First-principles data

1. Sr$_2$IrPtGe$_6$ [Amm2, no. 38]: SG4 formation energy -0.6 eV/atom
2. BaPdBi$_2$O$_6$ [R3, no. 146]: r2SCAN (remark: without LO-TO splitting) highest phonon wavenumber at q = 0 (without LO–TO splitting) 640 cm-1
3. Ag2O3 [Fdd2], -3% biaxial strain in the (100) plane: HSE06 min. optical phonon freq. at Γ (imag. as negative) 117.0 cm-1
4. AlRuAs [P4/nmm, no. 129]: HSE06 V/N 16 Å^3/atom
5. GeSb2S2Te2 [R3m]: r2SCAN+rVV10 a-axis lattice constant 4.048 angstrom, length of lattice vector c 40.10 angstrom, mass per unit volume 5.561 g cm⁻³, mean nearest-neighbour (NN) spacing 2.809 angstrom, shortest bond length from S to its first coordination sphere 2.690 angstrom, d$_{max}$ from S to its first coordination shell 2.904 angstrom
6. MgCdSc8Zr2 [I4/mmm], +0.8% biaxial strain in the (110) plane: HISS calculated electronic band gap 0.0 eV
7. PtAuBi$_3$ [P2$_1$/m, no. 11]: GAM (remark: doubtful: it relaxed to a cell whose proportions differ from the given one's by over 8%) formation energy -0.1 eV/atom
8. Ba$_2$AgO$_3$ [Immm, no. 71]: r2SCAN min. optical phonon freq. at Γ (imag. as negative) 83.61 cm-1
9. Ni3C [R-3c], -1.2% biaxial strain in the (0001) plane: HSE06 electronic density of states near the Fermi level (within about 0.2 eV) 0.380 states/eV per atom, energy relative to the unstrained structure 2.525 meV per atom, average in-plane stress (tensile positive) -3.719 GPa
10. Ti$_2$Mn$_2$Al$_3$Ga [I4mm, no. 107]: MACE-MPA-0 (machine-learned potential) formation energy -0.4 eV/atom
11. K$_2$LiAs [R3m, no. 160], lattice parameters set to K$_2$LiP values: PBEsol calculated minimum vertical band gap 0.175 eV
12. SrCd$_2$PtPb [I4mm, no. 107]: r2SCAN formation energy -0.5 eV/atom
13. Au$_5$In [P$\bar{6}$2m, no. 189]: SevenNet-0 (machine-learned potential) (remark: doubtful: it relaxed to a cell whose proportions differ from the given one's by over 8%) formation energy -0.1 eV/atom
14. Ti$_3$Nb$_3$Al$_2$C$_4$ [P3m1, no. 156]: PBEsol (remark: without LO-TO splitting) highest phonon wavenumber at q = 0 (without LO–TO splitting) 670 cm-1
15. ScHf$_2$N$_3$ [Immm, no. 71]: PBEsol bulk resistivity at room temperature 10 micro-ohm cm
16. KHg$_2$BSe$_2$S$_2$ [Pmn2$_1$, no. 31]: r2SCAN min. optical phonon freq. at Γ (imag. as negative) 12.16 cm-1